At the r2SCAN+rVV10 level, Pd(001) on ZrO2-ended BaZrO3(001) (cubic perovskite structure) shows an equilibrium interface separation deq of 2.23 Å.

At the r2SCAN+rVV10 level, Sr(111) on SrHfO3(001) (orthorhombic perovskite structure) shows an equilibrium interface separation deq of 1.55 Å.

At the r2SCAN+rVV10 level, Y2Si2O7 (111) (thortveitite structure) covered by In (101) shows an equilibrium interface separation deq of 2.42 Å.

According to r2SCAN+rVV10, MgO (001) (rock salt structure) covered by Pt (001) has an equilibrium interface separation deq of 2.43 Å.

At the r2SCAN+rVV10 level, CaZrO3 (001) (orthorhombic perovskite structure) covered by W (110) shows an equilibrium interface separation deq of 1.87 Å.

According to r2SCAN+rVV10, Bi(0001) on Li2O(110) (antifluorite structure) has an equilibrium interface separation deq of 2.92 Å.

According to r2SCAN+rVV10, TiC (110) (rock salt structure) covered by Sb (0001) has an equilibrium interface separation deq of 1.79 Å.

According to r2SCAN+rVV10, TeO2 (100) (paratellurite structure) covered by CuAu (101) has an equilibrium interface separation deq of 2.52 Å.

At the r2SCAN+rVV10 level, HfO2 (111) (baddeleyite structure) covered by Ni (111) shows an equilibrium interface separation deq of 1.42 Å.

At the r2SCAN+rVV10 level, HfO2 (110) (polar orthorhombic hafnia structure) covered by Pb (001) shows an equilibrium interface separation deq of 2.45 Å.

At the r2SCAN+rVV10 level, CaO (110) (rock salt structure) covered by NiAl (110) shows an equilibrium interface separation deq of 2.29 Å.

According to r2SCAN+rVV10, LaScO3 (100) (orthorhombic perovskite structure) covered by Au (001) has an equilibrium interface separation deq of 2.07 Å.